Simulation summary

- CdI2 (cadmium diiodide), 2D slab, biaxially strained in plane by +2%: DFT (r2SCAN) computed energy gap 2.99 eV
- SnS (stannous sulfide) in Pnma, no. 62, -2.4% (010) biaxial strain, out-of-plane dimension fixed: SevenNet-0 (machine-learned potential) E_strained − E_unstrained 4.575 meV atom⁻¹, mean biaxial stress (tension positive) -1.338 GPa
- MgFeTe2 in P-4m2, no. 115: MACE-MPA-0 (machine-learned potential) (remark: not the ground state) B_0 42 GPa
- TaAgAl2 in I4/mmm, no. 139: DFT-PBE cell volume per atom 16.8 Å³ per atom
- RbNaH2O2 in Pm, no. 6, +3% (001) biaxial strain, out-of-plane dimension fixed: SevenNet-0 (machine-learned potential) lowest zone-center optical phonon frequency (negative if imaginary) 63.45 cm-1
- K2Na2V2O5 in P21/c, no. 14: PBE+U magnetic moment 0.00 Bohr magnetons per atom
- SrCa2F6 in P-3m1, no. 164: DFT-PBE (remark: without LO-TO splitting) highest-frequency Γ mode without LO–TO splitting 387 cm-1
- Mo7RuN8 in P-3m1: revPBE N(E) within ~0.4 eV of E_F 0.487 states/eV per atom
- Hf2SSe2Te, 2D slab: DFT-PBEsol lattice parameter along the a axis 3.708 Å, unit cell dimension b 6.435 Å, average nearest-neighbor distance 2.619 Å, vertical distance between the top and bottom atoms 3.462 Å, distance from hafnium to the closest atom in its first coordination shell 2.517 Å, maximum first-shell bond length around hafnium 2.880 Å
- V2W3C2N3 in Pm, no. 6, lattice fixed to that of Nb2W3C2N3: DFT (LDA) computed energy gap 0.00 eV
- AlInGa2O6 in R3, no. 146: MACE-MPA-0 (machine-learned potential) Voigt–Reuss–Hill shear modulus 84.92 GPa, Young's modulus (Voigt–Reuss–Hill average) 220.7 GPa, elastic stiffness constant C11 334.8 GPa, elastic stiffness constant C12 148.6 GPa, elastic stiffness constant C13 103.8 GPa, elastic stiffness constant C33 284.6 GPa
- Zr2Ta5C7 in C2/m, no. 12, -0.8% uniaxial strain parallel to [001]: MACE-MPA-0 (machine-learned potential) cell volume per atom 11.6 Å³ per atom
- CdAg2Sn in F-43m, no. 216: DFT-PBE (remark: doubtful) N(E) within ~0.2 eV of E_F 0.346 states/eV per atom
- CaAl2Si2-type BaMg2As2 in P-3m1, no. 164: DFT-PBEsol computed energy gap 1.01 eV
- Ga8Te3Se3S2 in Pm, no. 6: PBE+D3 (remark: doubtful: it includes the strain energy of another functional's geometry) formation energy from the elements -0.53 eV per atom
- IrMoO5 in Amm2, no. 38, (001)-plane biaxial strain: -2.4%: PET-OMat-S (machine-learned potential) cell volume per atom 12.9 Å³ per atom